Simulation summary

We ran HSEsol on hexagonal tantalum disilicide and found that its electronic density of states near the Fermi level (within about 0.2 eV) is 0.255 states/eV per atom.

When InLi2Y2 in P4/mbm is calculated with PBEsol, the calculated E_gap is 0.00 eV.